| Formula | Space group | Method | Enthalpy of formation [eV per atom] |
|---|---|---|---|
| CsCl-type LiAu | Pm-3m | PET-MAD-S 1.6 (machine-learned potential) | -0.54 |